1. MgGa$_{3}$ in No. 194, Cd$_\text{Mg}$ defect, 1 of 6 replaced: AM05 mean density of states in a window of roughly ±0.4 eV centred on E$_{F}$ 0.402 states/eV per atom
2. HfZrN2 in R-3m, Mo substituting for Zr, 1 in 7: DFT-PBE mean density of states in a window of roughly ±0.4 eV centred on E$_{F}$ 0.329 states/eV per atom
3. Be$_{2}$YN$_{2}$Br in No. 187, Se$_\text{Br}$ defect, 1 of 4 replaced: DFT-r2SCAN (remark: doubtful: the average over energy may be far from the value at the Fermi level itself, and can even change the other way) mean density of states in a window of roughly ±0.4 eV centred on E$_{F}$ 0.236 states/eV per atom
4. RuCu$_{2}$Al$_{3}$ in No. 51, Ga$_\text{Al}$ defect (next to 6 Al, 4 Cu and 4 Ru), 1 of 12 replaced: DFT-r2SCAN mean density of states in a window of roughly ±0.4 eV centred on E$_{F}$ 0.294 states/eV per atom
5. WMo5 in P2/m, Ta substituting for W, 25% Ta: DFT-PBEsol mean density of states in a window of roughly ±0.4 eV centred on E$_{F}$ 0.558 states/eV per atom
6. Zr$_{2}$AlC MAX phase in No. 194, P$_\text{C}$ defect, 1 of 8 replaced: DFT (LDA) mean density of states in a window of roughly ±0.4 eV centred on E$_{F}$ 0.418 states/eV per atom
7. ordered Hf$_{0.75}$Zr$_{0.25}$N in No. 139, C$_\text{N}$ defect (next to 5 Hf and 1 Zr), C doping level: 12.5%: DFT-r2SCAN mean density of states in a window of roughly ±0.4 eV centred on E$_{F}$ 0.270 states/eV per atom
8. hcp Mg in No. 194, Si$_\text{Mg}$ defect, Si doping level: 6.25%: LAK mean density of states in a window of roughly ±0.4 eV centred on E$_{F}$ 0.340 states/eV per atom
9. Ni$_{5}$AuZn$_{6}$ in No. 47, Al$_\text{Ni}$ defect (next to 4 Ni and 8 Zn), 1 of 10 replaced: DFT-PBE mean density of states in a window of roughly ±0.4 eV centred on E$_{F}$ 0.381 states/eV per atom
10. Sr$_{2}$TiNbO$_{6}$ in No. 87, Y$_\text{Sr}$ defect, Y doping level: 12.5%: DFT-PBEsol mean density of states in a window of roughly ±0.4 eV centred on E$_{F}$ 0.254 states/eV per atom
11. ZrSnSe$_{4}$ in No. 10, Nb$_\text{Sn}$ defect, 1 of 4 replaced: PBE+D3(BJ) mean density of states in a window of roughly ±0.4 eV centred on E$_{F}$ 0.258 states/eV per atom
12. TaVN$_{2}$ in No. 187: DFT-PBEsol (remark: doubtful: the average over energy may be far from the value at the Fermi level itself, and can even change the other way) mean density of states in a window of roughly ±0.4 eV centred on E$_{F}$ 0.161 states/eV per atom
13. Cd$_{6}$SnSb in No. 123: DFT-PBE mean density of states in a window of roughly ±0.4 eV centred on E$_{F}$ 0.381 states/eV per atom, elastic tensor component C$_{11}$ 56.99 GPa, elastic tensor component C$_{12}$ 32.62 GPa, elastic tensor component C$_{13}$ 46.59 GPa, elastic tensor component C$_{33}$ 64.35 GPa, elastic tensor component C$_{44}$ -2.99 GPa
14. collapsed tetragonal CaFe$_{2}$As$_{2}$: DFT-PBE mean density of states in a window of roughly ±0.4 eV centred on E$_{F}$ 0.621 states/eV per atom
15. SnPt$_{3}$S$_{2}$Se$_{6}$ in No. 156, V$_\text{Pt}$ (q = 0) defect (site 1 of 3), 36 atoms/cell: r²SCAN+D3(BJ) (remark: doubtful) mean density of states in a window of roughly ±0.4 eV centred on E$_{F}$ 0.301 states/eV per atom
16. Ca$_{2}$CuGe in No. 38, Cd$_\text{Cu}$ defect, Cd doping level: 25%: PBE+D3(BJ) mean density of states in a window of roughly ±0.4 eV centred on E$_{F}$ 0.628 states/eV per atom
17. WNbS$_{2}$Se$_{2}$ in No. 156, N$_\text{Se}$ defect (next to 3 Nb), 1 of 8 replaced: PBE+D3(BJ) mean density of states in a window of roughly ±0.4 eV centred on E$_{F}$ 0.373 states/eV per atom
18. RuNi$_{2}$Si$_{6}$ in No. 71: DFT-r2SCAN mean density of states in a window of roughly ±0.4 eV centred on E$_{F}$ 0.224 states/eV per atom
19. AgSe in No. 216: PBE+D3(BJ) mean density of states in a window of roughly ±0.4 eV centred on E$_{F}$ 0.827 states/eV per atom
20. Tl$_{2}$Al$_{2}$P$_{2}$SbAs in No. 6: DFT-r2SCAN mean density of states in a window of roughly ±0.4 eV centred on E$_{F}$ 0.088 states/eV per atom, formation energy referenced to the P3m1 phases of TlAlPAs and TlAlPSb 6.884 meV per atom
21. NbCu$_{2}$ in No. 227, V$_\text{Nb}$ (q = 0) defect, 24 atoms/cell: DFT-PBEsol (remark: doubtful) mean density of states in a window of roughly ±0.4 eV centred on E$_{F}$ 1.097 states/eV per atom
22. LiSr$_{2}$Ge$_{3}$ in No. 58: DFT (LDA) mean density of states in a window of roughly ±0.4 eV centred on E$_{F}$ 0.243 states/eV per atom
23. Ti$_{2}$Rh in No. 140: TPSS mean density of states in a window of roughly ±0.4 eV centred on E$_{F}$ 1.462 states/eV per atom
24. NbWO$_{4}$ in No. 187, Ta$_\text{Nb}$ defect, 1 of 4 replaced: vdW-DF-cx mean density of states in a window of roughly ±0.4 eV centred on E$_{F}$ 0.328 states/eV per atom